DFT results

Compound, Symmetry, Case, Functional, Remark, Result, experimental value
trigonal Cd5MgSe4Te2, "P3m1, #156", +1.6% axial strain in the [11-20] direction, r²SCAN, -, ΔE vs. the undeformed cell 0.906 meV per atom; longitudinal stress in uniaxial tension (+) or compression (−) 0.648 GPa, -
hexagonal Bi2Si3O9, "P6_3/m, #176", -, r²SCAN, -, atomic volume 13.8 Å^3/atom, -
tetragonal ZnSn2Se3, "I4/mmm, #139", -, GGA-PBEsol, -, E_form -0.38 eV atom⁻¹, -
Mo2TaNbAs6, Cm, at 6 GPa, HISS, -, density of states within about 0.2 eV of the Fermi energy 0.283 states/eV per atom, -
monoclinic Ni6Ga2Al, "C2/m, #12", -, PET-OMat-S (machine-learned potential), -, E_form -0.31 eV atom⁻¹, -
Sn2Ge11Si, R3m, -, PET-MAD-S 1.6 (machine-learned potential), -, lowest Γ-point phonon frequency excluding acoustic modes (imaginary reported as negative) 25.86 cm^-1, -
MgZnS2, P-4m2, +1.5% biaxial strain in the (001) plane, HSE, -, atomic volume 21.5 Å^3/atom, -
tetragonal WO3, "P4/nmm, #129", "[100], [001] shear strain component = +4.5%", HSE, -, calculated bandgap energy 1.72 eV, unstrained WO3 (P21/c): band gap = 2.8 eV (approximate)
monoclinic ordered Mg0.625Zn0.375S, "Pm, #6", -, revPBE0, -, calculated bandgap energy 4.74 eV, -
orthorhombic TaFe2B4, "Immm, #71", -, BEEF-vdW, doubtful: it includes the strain energy of another functional's geometry, E_form -0.48 eV atom⁻¹, -
trigonal Sn2GeS6, "P-3m1, #164", -, TPSS, doubtful: it includes the strain energy of another functional's geometry, E_form -0.35 eV atom⁻¹, -
tetragonal HfNi2Al5, "I4/mmm, #139", under biaxial strain of -1.5% in the (001) plane, optB88-vdW, -, atomic volume 14.5 Å^3/atom, -
tetragonal ordered W0.75Mo0.25O3, "I4mm, #107", -1.2% axial strain in the [100] direction, r²SCAN, -, calculated bandgap energy 0.69 eV, -
rhombohedral C4H6N4O4, "R-3, #148", -, HSE06+D3(BJ), -, calculated bandgap energy 4.56 eV, -
monoclinic SrPtSbAs, "Pm, #6", -, GGA-PBEsol, -, density of states within about 0.4 eV of the Fermi energy 0.353 states/eV per atom, -
rhombohedral Cu2NiMoO6, "R3, #146", -, GGA-PBEsol, doubtful, near-EF spin polarization -5.03 %; highest spin magnetic moment among all atomic sites 1.419 μ_B, -
tetragonal CaCoGe, "P4/nmm, #129", at 6 GPa, GGA-PBEsol, -, compression modulus 101 GPa, -
cubic PdHgIn4, "Fd-3m, #227", -, BEEF-vdW, -, density of states within about 0.4 eV of the Fermi energy 0.372 states/eV per atom, -
orthorhombic Sr2CaNP, "Imma, #74", -, r²SCAN, -, atomic volume 24.1 Å^3/atom, -
orthorhombic Sn2PbCdS4, "Cmmm, #65", -, r²SCAN, -, atomic volume 23.9 Å^3/atom, -
tetragonal CaRhP, "P4_2/mmc, #131", -, DFT-LDA, doubtful: it includes the strain energy of another functional's geometry, E_form -0.47 eV atom⁻¹, -
CdBiAsO5, P-1, +3% biaxial strain in the (001) plane, r²SCAN, -, atomic volume 15.2 Å^3/atom, -
trigonal CaAt2, "P-3m1, #164", under biaxial strain of +2% in the (0001) plane, PET-MAD-S 1.6+D3(BJ) (machine-learned potential), -, atomic volume 43.0 Å^3/atom, -
cubic Mn7Ge, "Fm-3m, #225", -, r²SCAN, -, c44 70.27 GPa; highest spin magnetic moment among all atomic sites 3.780 μ_B; polycrystalline Poisson's ratio ν (Hill average) 0.168, -